Within ωB97X-D3(BJ), the gas-phase silylation Pt(CH3)2(cod) + SiHCl3 → Pt(SiCl3)(CH3)(cod) + CH4 (cod: 1,5-cyclooctadiene) is found to have a length of the newly formed Pt–Si bond in the first product of 2.28 Å, a Mayer bond order (MBO) of the newly formed Pt–Si bond in the first product of 0.94, a Hirshfeld charge of Pt in the first product of 0.26 e, a newly formed H–C bond distance in product 2 of 1.10 Å and a Mayer bond order between the newly bonded H and C atoms in the second product of 1.00.